Calculated properties

According to r2SCAN+rVV10, BaEuH₂I₂ [No. 99] has a magnetic moment per atom of 0.00 μB per atom. According to r2SCAN, Ba₆Sr₅Ca [No. 71] has a magnetic moment per atom of 0.04 μB per atom. According to r2SCAN+rVV10, C₇H₈Cu₂N₁₆ [No. 2] has a magnetic moment per atom of 0.00 μB per atom. According to r2SCAN+U, NiRhRuO₆ [No. 163] has a magnetic moment per atom of 0.00 μB per atom. According to r2SCAN+U, LaCrO3 [Pm-3m] has a magnetic moment per atom of 0.00 μB per atom. According to r2SCAN, LaScNi17 [R3m] has a magnetic moment per atom of 0.47 μB per atom. According to r2SCAN+U+rVV10, CuMnBr₆ [No. 12] has a magnetic moment per atom of 0.25 μB per atom. At the r2SCAN+U level, Ac₃CoMn₂O₉ [No. 164] shows a magnetic moment per atom of 0.67 μB per atom.